[r²SCAN+rVV10] initially bare AlN(10-10), after adsorbing 6.5 HBr per nm², 0.93 nm² cell (remark: from a provisional projection): ⟨ICOHP⟩ of intact Al–N back bonds, before modification, surface Al sites taking up 1 added Br = -6.41 eV, mean ICOHP of remaining aluminum–nitrogen back bonds after the modification at surface Al attached to 1 added Br = -5.31 eV
[r²SCAN+rVV10] Cl-covered TiN(100) at a coverage of 1.4 Cl atoms/nm², starting from the clean surface, surface unit cell of 0.71 nm² (remark: from a provisional projection): ⟨ICOHP⟩ of intact Ti–N back bonds, before modification, surface Ti sites taking up 1 added Cl = -3.52 eV, mean ICOHP of remaining titanium–nitrogen back bonds after the modification at surface Ti attached to 1 added Cl = -3.08 eV